Computed values

Within DFT (r2SCAN), a freestanding sheet of ordered W0.5Mo0.5Te2 is found to have an ionization potential (IP) of 4.97 eV. Within DFT-PBE, a freestanding sheet of platinum diselenide (ε_biax = -1% in plane) is found to have an ionization potential (IP) of 5.65 eV. Within HSEsol, a sheet of BN (-1.2% uniaxial strain along a shortest lattice vector) is found to have an ionization potential (IP) of 6.67 eV. Within DFT-PBEsol, a sheet of WSSe (+3% biaxial strain in its plane) (remark: doubtful) is found to have an ionization potential (IP) of 5.04 eV. Within DFT-PBEsol, a freestanding sheet of cadmium(II) bromide (at the lattice parameters of CdCl2) is found to have an ionization potential (IP) of 6.89 eV. A freestanding sheet of GST124 (ε_biax = +1.5% in plane) was studied in HSE06@PBE (remark: doubtful), where its ionization potential (IP) equals 4.77 eV. Within DFT-PBEsol, a freestanding sheet of tin(IV) sulfide (+1% uniaxial strain along the shortest lattice vector) is found to have an ionization potential (IP) of 6.76 eV. A freestanding sheet of ordered In0.5Ga0.5Te was studied in DFT-PBEsol (remark: doubtful), where its ionization potential (IP) equals 5.38 eV. Within HSE03, a freestanding sheet of GaBCO (remark: doubtful) is found to have an ionization potential (IP) of 6.71 eV. A freestanding sheet of ordered WS1.5Se0.5 was studied in DFT (r2SCAN) (remark: doubtful), where its ionization potential (IP) equals 5.53 eV. A sheet of SnGeBi4Te8 was studied in WC, where its ionization potential (IP) equals 4.93 eV. Within DFT (r2SCAN), a freestanding sheet of ordered InSe0.5S0.5 (remark: doubtful) is found to have an ionization potential (IP) of 6.33 eV. A freestanding sheet of CNH6F was studied in DFT-PBEsol (remark: doubtful), where its ionization potential (IP) equals 7.90 eV. Within DFT-PBEsol, a freestanding sheet of SrBrI (remark: doubtful) is found to have an ionization potential (IP) of 7.03 eV. A freestanding sheet of ordered CdS0.5Se0.5 was studied in DFT (LDA) (remark: doubtful), where its ionization potential (IP) equals 4.98 eV. A sheet of SnCdS2 (on the lattice of SnCdSe2) was studied in HSE06@PBE (remark: doubtful), where its ionization potential (IP) equals 6.26 eV. Within DFT (r2SCAN), a freestanding sheet of AgBiPCl (ε_biax = +1% in plane) (remark: doubtful) is found to have an ionization potential (IP) of 4.15 eV. A freestanding sheet of GeSb2Se4 was studied in DFT (LDA) (remark: doubtful), where its ionization potential (IP) equals 4.88 eV. Within DFT (r2SCAN), a freestanding sheet of ordered GaTe0.5Se0.25S0.25 (remark: doubtful) is found to have an ionization potential (IP) of 5.12 eV. A sheet of Hf2TiSnS8 was studied in SCAN, where its ionization potential (IP) equals 6.64 eV. Within HSE06@PBE, a sheet of PbO is found to have an ionization potential (IP) of 5.69 eV. Within WC, a freestanding sheet of cobalt dichloride (+4% uniaxial strain along the shortest lattice vector) is found to have an ionization potential (IP) of 6.26 eV. Within hybrid DFT (HSE06), a freestanding sheet of Sn3MgO4 (ε_biax = +0.75% in plane) (remark: doubtful) is found to have an ionization potential (IP) of 5.27 eV. A freestanding sheet of NiO8Cl2 was studied in DFT-PBE, where its ionization potential (IP) equals 7.78 eV. A freestanding sheet of indium monosulfide (in-plane uniaxial ε = +1.6%, ⊥ shortest lattice translation) was studied in DFT-PBEsol, where its ionization potential (IP) equals 6.35 eV. A freestanding sheet of gallium(II) sulfide (at the lattice parameters of GaSe) was studied in DFT-PBE, where its ionization potential (IP) equals 6.03 eV. A freestanding sheet of Sb2Ge3O9 (+1.5% in-plane uniaxial strain perpendicular to the shortest lattice vector, other dimensions fixed) was studied in DFT (r2SCAN), where its ionization potential (IP) equals 6.70 eV. A freestanding sheet of PTeAsSe2 was studied in hybrid DFT (HSE06) (remark: doubtful: the step to a band edge, which was taken from another method's bands, may not hold here), where its ionization potential (IP) equals 4.95 eV. Within DFT-PBEsol, a freestanding sheet of WSeTe (remark: doubtful) is found to have an ionization potential (IP) of 4.67 eV. Within DFT-PBEsol, a freestanding sheet of antimony(III) sulfide is found to have an ionization potential (IP) of 5.38 eV. A sheet of TlBr was studied in DFT (r2SCAN), where its ionization potential (IP) equals 5.70 eV. A freestanding sheet of NiAsS3 was studied in DFT-PBEsol, where its ionization potential (IP) equals 4.93 eV.